- reaction Ni(CH2CHCH2)(Cp)* → Ni(CH2CHCH)(Cp)* + H* on Al/Ni-terminated NiAl(110) precovered with 10.7 H per nm², simulation cell of 0.94 nm² in the surface plane: rev-vdW-DF2 (remark: this method missed its lab check on clean surfaces' barriers; the barrier may be too high, as the path starts above the reactants' lowest state) activation barrier from the adsorbed reactant 1.30 eV, energy of the transition state relative to the gas-phase reactant 0.74 eV, energy of the transition state less that on the clean surface, both relative to the gas 0.38 eV
- the reaction N2H4* → NH2NH* + H* on Ru(0001) precovered with 1.3 chd per nm², 1.59 nm² cell, chd: 1,3-cyclohexadiene: rev-vdW-DF2 (remark: this method missed its lab check on clean surfaces' barriers; the search may have missed a lower arrangement of the layer) activation barrier from the adsorbed reactant 0.77 eV, reverse activation barrier from the separately adsorbed products 1.61 eV
- reaction Ir(C2H4)2(Cp)* → Ir(C2H4)(Cp)* + C2H4* on Ir(211) precovered with 4.4 CO per nm², simulation cell of 1.82 nm² in the surface plane: rev-vdW-DF2 (remark: this method missed its lab check on clean surfaces' barriers; an adsorbate's ring lies on the surface, and has nearly left its metal; the barrier may be far too high, as the path may not begin at the reactant's lowest pose) activation barrier from the adsorbed reactant 0.84 eV, reverse activation barrier from the separately adsorbed products 1.95 eV
- the reaction Al(N(CH3)2)(C2H5)2* → Al(N(CH3)2)(C2H5)* + C2H5* on Al-terminated D023-ZrAl3(110): r2SCAN+rVV10//rev-vdW-DF2 (remark: the same calculation in rev-vdW-DF2 missed its lab check) activation barrier from the adsorbed reactant 0.25 eV, energy of the transition state relative to the gas-phase reactant -2.11 eV
- reaction Hf(NH3)Cp2Cl* → Hf(NH3)Cp2* + Cl* on Hf/N-terminated HfN(100): rev-vdW-DF2 (remark: this method missed its lab check) activation barrier from the adsorbed reactant 0.44 eV
- CHCC* dissociating to CH* + C2* on Al/Cu-terminated η2 CuAl(001) in the b < c < a axis convention: optB88-vdW//rev-vdW-DF2 (remark: the same calculation in rev-vdW-DF2 missed its lab check; the surface itself rearranges; a much lower path may exist) activation barrier from the adsorbed reactant 1.95 eV
- the reaction CCHCCCHCHCC* → CHCCCHCHCC* + C* on Rh(100): optB88-vdW//rev-vdW-DF2 (remark: the same calculation in rev-vdW-DF2 missed its lab check; close to its periodic image, so may depend on the cell's size) activation barrier from the adsorbed reactant 1.13 eV
- bond scission in HfF4* yielding HfF3* + F* on Si-terminated HfSi(210) (axes chosen so that b < c < a): optB88-vdW//rev-vdW-DF2 (remark: the same calculation in rev-vdW-DF2 missed its lab check) activation barrier from the adsorbed reactant 0.82 eV, energy of the transition state relative to the gas-phase reactant -1.53 eV
- the reaction CH3NC(CH2)NCH2* → CH3NC(CH2)N* + CH2* on Al/Cu-terminated θ-CuAl2(101): optB88-vdW//rev-vdW-DF2 (remark: the same calculation in rev-vdW-DF2 missed its lab check) activation barrier from the adsorbed reactant 1.26 eV
- transfer of one hydrogen atom from (CH3)3CNH2* to the surface, leaving (CH3)3CNH*, on Mo(110) initially covered with 2.3 EtCp groups/nm², simulation cell of 1.75 nm² in the surface plane: RPBE//rev-vdW-DF2 (remark: the reactant is unbound in this method, so this means little) activation barrier from the adsorbed reactant 1.13 eV
- reaction SiH3Cl* → SiH2Cl* + H* on Si-terminated CoSi2(111) precovered with 2.7 Me-amd per nm², 1.49 nm² cell, Me-amd: N,N'-dimethylacetamidinate: rev-vdW-DF2 (remark: this method missed its lab check on clean surfaces' barriers; the layer has a lower arrangement that the search missed; DFT didn't follow the whole path) activation barrier from the adsorbed reactant 0.30 eV
- the reaction SiBr3CH3* → SiBr3* + CH3* on Mo/Si-terminated tetragonal MoSi2(110): RPBE//rev-vdW-DF2 activation barrier from the adsorbed reactant 1.69 eV, energy of the transition state relative to the gas-phase reactant 0.96 eV
- decomposition of SiH3Cl* to SiH3* + Cl* over Co/Si-terminated CoSi(100) in the presence of coadsorbed PF3 (4.3 nm⁻²), simulation cell of 1.17 nm² in the surface plane: rev-vdW-DF2 (remark: this method missed its lab check on clean surfaces' barriers; it may split as it lands) activation barrier from the adsorbed reactant 0.73 eV
- the reaction SiCl2F2* → SiClF2* + Cl* on Ni/Si-terminated NiSi(010) (axes b < a < c): r2SCAN+rVV10//rev-vdW-DF2 (remark: the same calculation in rev-vdW-DF2 missed its lab check) activation barrier from the adsorbed reactant 0.43 eV, energy of the transition state relative to the gas-phase reactant 0.05 eV
- reaction CpH* → (Cp)* + H* on Ni-terminated δ-Ni2Si(100) (axes b < a < c) precovered with 15.3 Si per nm², simulation cell of 1.05 nm² in the surface plane: rev-vdW-DF2 (remark: this method missed its lab check on clean surfaces' barriers) activation barrier from the adsorbed reactant 1.26 eV, energy of the transition state relative to the gas-phase reactant -0.08 eV, energy of the transition state less that on the clean surface, both relative to the gas 1.02 eV
- Al–Cl scission in adsorbed Al(N(CH3)2)2Cl yielding surface-bound Al(N(CH3)2)2 and Cl fragments on Al/Ru-terminated RuAl(110): rev-vdW-DF2 (remark: this method missed its lab check; the top lies below the separated reactants or products) activation barrier from the adsorbed reactant 0.39 eV, energy of the transition state relative to the gas-phase reactant -2.59 eV